| Crystal | System | Functional | Remark | Formation energy [eV] |
|---|---|---|---|---|
| c-Zr3N4 | neutral point defect F(i), Zr-rich case, periodic cell with 28 atoms | rSCAN | doubtful: it includes the strain energy of another functional's geometry | 0.87 |